DFT results

octafluorocyclobutane adsorbed on aminated monoclinic HfO2(001), with 3.8 bridging NH2 and 3.8 bridging OH per nm², not dissociated, surface concentration 0.95E14 cm-2 by r2SCAN+rVV10 (remark: the surface is metastable, as it has a lower form) → shortest bond from adsorbate F to surface Hf 2.80 Å, largest change in C-F bond length on adsorption 0.010 Å